Calculated properties

An O atom (bonded to 1 In and 2 Ga at 1.87 to 2.10 Å) in amorphous In-Ga-Zn oxide (In:Ga:Zn = 3:2:1) (defect-free, quenched sample 8) was studied in r²SCAN with semicore states (remark: such values missed their lab check; a learned potential made the glass), where its C_Q(¹⁷O) equals 6.16 MHz. Within HSE06 on r²SCAN geometries, an O atom (bonded to 3 Ga; 3.65 Å from the defect) at an O vacancy holding one H (charge -1; as H on metal; the missing O was bonded to 3 Ga; nearest metals Ga at 1.6 Å, Ga at 1.7 Å, Ga at 2.2 Å, Ga at 3.2 Å and Ga at 3.3 Å) in amorphous gallium zinc oxide with an atomic Ga:Zn ratio of 5:1 (remark: such values missed their lab check; a learned potential made the glass; metals trap two of the electrons) is found to have a C_Q(¹⁷O) of 6.04 MHz. An O atom (bonded to 3 Ga; 3.13 Å from the defect) at an O vacancy (charge 0; the missing O was bonded to 2 In and 2 Ga; nearest metals In at 1.8 Å, Ga at 2.1 Å, Ga at 2.1 Å, In at 2.6 Å and Ga at 3.3 Å) in amorphous indium gallium oxide with an atomic In:Ga ratio of 1:2 was studied in HSE06 on r²SCAN geometries (remark: such values missed their lab check; a learned potential made the glass), where its C_Q(¹⁷O) equals 5.32 MHz. An O atom (bonded to 2 Ga and 1 Zn; 3.92 Å from the defect) at an O vacancy (charge +2; the missing O was bonded to 2 Ga and 2 Zn; nearest metals Ga at 2.2 Å, Zn at 2.4 Å, Ga at 2.4 Å, Zn at 2.7 Å and Zn at 2.8 Å) in amorphous gallium zinc oxide with an atomic Ga:Zn ratio of 2:1 was studied in LAK on r²SCAN geometries (remark: such values missed their lab check; a learned potential made the glass), where its C_Q(¹⁷O) equals -2.29 MHz. Within LAK on r²SCAN geometries, an O atom (bonded to 1 Ga and 3 Zn at 1.86 to 2.22 Å) in amorphous Ga-Zn oxide (Ga:Zn = 1:1) (defect-free, quenched sample 3) (remark: such values missed their lab check; a learned potential made the glass) is found to have a C_Q(¹⁷O) of 3.36 MHz. Within HSE06 on r²SCAN geometries, an O atom (bonded to 3 In and 1 Zn; 3.96 Å from the defect) at interstitial H (charge +1; as a hydroxyl; nearest metals Zn at 2.4 Å, In at 2.5 Å, Zn at 2.7 Å, In at 2.7 Å and Ga at 3.0 Å) in amorphous multicomponent oxide with In, Ga and Zn cations in a mole ratio of 2:1:3 (remark: such values missed their lab check; a learned potential made the glass; includes a lasting rearrangement of the glass; the sign means little, as η is near 1) is found to have a C_Q(¹⁷O) of 2.66 MHz. Within r2SCAN meta-GGA, an O atom (bonded to 3 Ga; 3.70 Å from the defect) at an O vacancy with one H 2.4 Å away (charge -1; as H on metal; the missing O was bonded to 4 Ga; the metals nearest to the vacant site are Ga at 1.2 Å, Ga at 1.5 Å, Ga at 3.2 Å, Ga at 3.4 Å and Ga at 3.4 Å) in amorphous-phase Ga2O3 (remark: such values missed their lab check; a learned potential made the glass; metals trap two of the electrons) is found to have a C_Q(¹⁷O) of 5.62 MHz and a η_Q of 0.09. Within LAK on r²SCAN geometries, an O atom (bonded to 3 Ga; 2.68 Å from the defect) at an O vacancy holding one H (charge -1; as H on metal; the missing O was bonded to 3 Ga; nearest metals Ga at 1.9 Å, Ga at 2.1 Å, Ga at 2.2 Å, Ga at 3.2 Å and Ga at 3.3 Å) in amorphous indium gallium oxide with an atomic In:Ga ratio of 1:5 (remark: such values missed their lab check; a learned potential made the glass; metals trap two of the electrons, and in HSE06 such forms are almost never as stable as charge +1) is found to have a C_Q(¹⁷O) of 5.19 MHz. An O atom (bonded to 2 Ga and 1 Zn; 3.15 Å from the defect) at interstitial H (charge -1; as a hydroxyl; nearest metals Zn at 2.3 Å, Zn at 2.7 Å, Zn at 2.7 Å, Ga at 2.8 Å and In at 2.8 Å) in amorphous In-Ga-Zn oxide (In:Ga:Zn = 1:1:4) was studied in r2SCAN meta-GGA (remark: such values missed their lab check; a learned potential made the glass; metals trap two of the electrons, and in HSE06 such forms are almost never as stable as charge +1; includes a lasting rearrangement of the glass), where its C_Q(¹⁷O) equals 4.40 MHz and its η_Q equals 0.37. Within HSE06 on r²SCAN geometries, an O atom (bonded to 3 In and 1 Ga; 3.83 Å from the defect) at interstitial H (charge -1; as H on metal; nearest metals In at 1.9 Å, In at 2.0 Å, Ga at 3.0 Å, Ga at 3.2 Å and In at 3.4 Å) in amorphous multicomponent oxide with In, Ga and Zn cations in a mole ratio of 2:3:1 (remark: such values missed their lab check; a learned potential made the glass; the structure isn't a minimum in HSE06; usually not the lowest form at this charge) is found to have a C_Q(¹⁷O) of 2.75 MHz. An O atom (bonded to 5 Zn; to 4 Zn without the defect; 2.90 Å from the defect) at interstitial H (charge -1; as H on metal; nearest metals Zn at 1.6 Å, Zn at 2.0 Å, Zn at 2.4 Å, Ga at 2.5 Å and Ga at 2.9 Å) in amorphous gallium zinc oxide with an atomic Ga:Zn ratio of 1:2 was studied in LAK on r²SCAN geometries (remark: such values missed their lab check; a learned potential made the glass; usually not the lowest form at this charge; includes a lasting rearrangement of the glass), where its C_Q(¹⁷O) equals -1.08 MHz. An O atom (bonded to 3 In and 1 Zn; 3.11 Å from the defect) at interstitial H (charge -1; as H on metal; nearest metals In at 1.7 Å, In at 1.8 Å, In at 2.7 Å, Zn at 3.4 Å and Zn at 3.6 Å) in amorphous indium zinc oxide with an atomic In:Zn ratio of 5:1 was studied in HSE06 on r²SCAN geometries (remark: such values missed their lab check; a learned potential made the glass; usually not the lowest form at this charge; the sign means little, as η is near 1), where its C_Q(¹⁷O) equals 1.20 MHz. Within HSE06 on r²SCAN geometries, an O atom (bonded to 2 In and 1 Zn; 2.27 Å from the defect) at interstitial H (charge +1; as a hydroxyl; nearest metals In at 2.6 Å, In at 2.6 Å, In at 2.6 Å, In at 2.7 Å and Zn at 2.8 Å) in amorphous In-Zn oxide (In:Zn = 2:1) (remark: such values missed their lab check; a learned potential made the glass; includes a lasting rearrangement of the glass) is found to have a C_Q(¹⁷O) of -4.24 MHz. Within r2SCAN meta-GGA, an O atom (bonded to 4 Zn; 3.32 Å from the defect) at an O vacancy with one H 2.6 Å away (charge +1; as H on metal; the missing O was bonded to 1 In and 3 Zn; the metals nearest to the vacant site are Zn at 2.4 Å, Zn at 2.6 Å, Zn at 2.7 Å, In at 2.9 Å and Zn at 3.1 Å) in amorphous indium zinc oxide with an atomic In:Zn ratio of 1:5 (remark: such values missed their lab check; a learned potential made the glass; includes a lasting rearrangement of the glass) is found to have a C_Q(¹⁷O) of 2.53 MHz and a η_Q of 0.74. Within HSE06 on r²SCAN geometries, an O atom (bonded to 1 Ga and 2 Zn; 2.91 Å from the defect) at interstitial H (charge -1; as H on metal; nearest metals Zn at 1.7 Å, In at 2.0 Å, In at 2.8 Å, Zn at 3.1 Å and Ga at 3.4 Å) in amorphous multicomponent oxide with In, Ga and Zn cations in a mole ratio of 1:1:2 (remark: such values missed their lab check; a learned potential made the glass; usually not the lowest form at this charge) is found to have a C_Q(¹⁷O) of 4.61 MHz. Within HSE06 on r²SCAN geometries, an O atom (bonded to 1 In, 1 Ga and 2 Zn; 3.34 Å from the defect) at an O vacancy (charge +2; the missing O was bonded to 2 In and 2 Zn; nearest metals In at 2.0 Å, In at 2.2 Å, Zn at 2.6 Å, Zn at 2.9 Å and Zn at 3.1 Å) in amorphous multicomponent oxide with In, Ga and Zn cations in a mole ratio of 3:1:1 (remark: such values missed their lab check; a learned potential made the glass; includes a lasting rearrangement of the glass) is found to have a C_Q(¹⁷O) of -2.05 MHz. Within r²SCAN with semicore states, an O atom (bonded to 1 In, 1 Ga and 1 Zn at 1.81 to 2.12 Å) in amorphous In-Ga-Zn oxide (In:Ga:Zn = 1:2:1) (defect-free, quenched sample 5) (remark: such values missed their lab check; a learned potential made the glass) is found to have a C_Q(¹⁷O) of 3.98 MHz. An O atom (bonded to 1 In and 2 Ga; 2.84 Å from the defect) at an O vacancy holding one H (charge -1; as H on metal; the missing O was bonded to 3 In and 1 Ga; nearest metals Ga at 1.7 Å, In at 2.0 Å, In at 2.4 Å, In at 2.7 Å and In at 2.9 Å) in amorphous indium gallium oxide with an atomic In:Ga ratio of 1:1 was studied in LAK on r²SCAN geometries (remark: such values missed their lab check; a learned potential made the glass; the structure isn't a minimum in HSE06; it may ionize in a larger cell; metals trap two of the electrons, and in HSE06 such forms are almost never as stable as charge +1), where its C_Q(¹⁷O) equals 4.05 MHz. An O atom (bonded to 1 In, 1 Ga and 1 Zn; 3.35 Å from the defect) at an O vacancy (charge +2; the missing O was bonded to 1 In, 1 Ga and 1 Zn; nearest metals Ga at 2.4 Å, Zn at 2.6 Å, In at 2.6 Å, Ga at 2.8 Å and Ga at 2.9 Å) in amorphous In-Ga-Zn oxide (In:Ga:Zn = 1:4:1) was studied in r2SCAN meta-GGA (remark: such values missed their lab check; a learned potential made the glass), where its C_Q(¹⁷O) equals 5.53 MHz and its η_Q equals 0.26. An O atom (bonded to 3 In; 3.07 Å from the defect) at interstitial H (charge -1; as H on metal; nearest metals Zn at 1.9 Å, Ga at 2.0 Å, In at 2.1 Å, In at 3.1 Å and In at 3.1 Å) in amorphous In-Ga-Zn oxide (In:Ga:Zn = 10:1:1) was studied in HSE06 on r²SCAN geometries (remark: such values missed their lab check; a learned potential made the glass; usually not the lowest form at this charge), where its C_Q(¹⁷O) equals 6.27 MHz. An O atom (bonded to 3 Zn at 1.86 to 1.90 Å) in amorphous indium zinc oxide with an atomic In:Zn ratio of 1:2 (quenched structure 6, no defects) was studied in r²SCAN with semicore states (remark: such values missed their lab check; a learned potential made the glass; the sign means little, as η is near 1), where its C_Q(¹⁷O) equals -2.96 MHz. Within r2SCAN meta-GGA, an O atom (bonded to 1 Ga and 2 Zn; 3.30 Å from the defect) at an O vacancy (charge 0; the missing O was bonded to 4 Zn; nearest metals Zn at 1.3 Å, Zn at 1.7 Å, Zn at 1.8 Å, Zn at 2.9 Å and Zn at 3.5 Å) in amorphous gallium zinc oxide with an atomic Ga:Zn ratio of 1:5 (remark: such values missed their lab check; a learned potential made the glass) is found to have a C_Q(¹⁷O) of 5.06 MHz and a η_Q of 0.46. An O atom (bonded to 4 In; 2.87 Å from the defect) at interstitial H (charge -1; as a hydroxyl; nearest metals In at 2.3 Å, In at 2.7 Å, In at 2.7 Å, In at 2.8 Å and In at 3.1 Å) in amorphous-phase In2O3 was studied in LAK on r²SCAN geometries (remark: such values missed their lab check; a learned potential made the glass; it may ionize in a larger cell; metals trap two of the electrons, and in HSE06 such forms are almost never as stable as charge +1; includes a lasting rearrangement of the glass; the sign means little, as η is near 1), where its C_Q(¹⁷O) equals -1.99 MHz. Within r2SCAN meta-GGA, an O atom (bonded to 3 In and 1 Zn; 3.97 Å from the defect) at an O vacancy with one H 2.3 Å away (charge -1; as H on metal; the missing O was bonded to 1 In, 1 Ga and 1 Zn; the metals nearest to the vacant site are Ga at 1.6 Å, In at 1.8 Å, Zn at 2.6 Å, Zn at 2.9 Å and Ga at 3.4 Å) in amorphous In-Ga-Zn oxide (In:Ga:Zn = 2:1:1) (remark: such values missed their lab check; a learned potential made the glass; metals trap two of the electrons, and in HSE06 such forms are almost never as stable as charge +1) is found to have a C_Q(¹⁷O) of -1.59 MHz and a η_Q of 0.76. Within HSE06 on r²SCAN geometries, an O atom (bonded to 2 In and 1 Ga; 1.97 Å from the defect) at interstitial H (charge +1; as a hydroxyl; nearest metals In at 2.4 Å, In at 2.4 Å, Ga at 2.4 Å, Zn at 2.6 Å and Zn at 3.2 Å) in amorphous multicomponent oxide with In, Ga and Zn cations in a mole ratio of 3:1:2 (remark: such values missed their lab check; a learned potential made the glass) is found to have a C_Q(¹⁷O) of 4.74 MHz. Within r²SCAN with semicore states, an O atom (bonded to 2 In, 1 Ga and 1 Zn at 1.94 to 2.24 Å) in amorphous multicomponent oxide with In, Ga and Zn cations in a mole ratio of 1:3:2 (quenched structure 8, no defects) (remark: such values missed their lab check; a learned potential made the glass) is found to have a C_Q(¹⁷O) of -2.89 MHz. Within r2SCAN meta-GGA, an O atom (bonded to 3 In and 1 Ga; 2.56 Å from the defect) at interstitial H (charge +1; as a hydroxyl; nearest metals In at 2.6 Å, Ga at 2.6 Å, Ga at 2.7 Å, In at 2.9 Å and In at 2.9 Å) in amorphous indium gallium oxide with an atomic In:Ga ratio of 3:1 (remark: such values missed their lab check; a learned potential made the glass) is found to have a C_Q(¹⁷O) of 2.81 MHz and a η_Q of 0.43. Within LAK on r²SCAN geometries, an O atom (bonded to 1 In and 3 Zn at 1.92 to 2.11 Å) in amorphous multicomponent oxide with In, Ga and Zn cations in a mole ratio of 1:3:6 (quenched structure 5, no defects) (remark: such values missed their lab check; a learned potential made the glass) is found to have a C_Q(¹⁷O) of -2.65 MHz.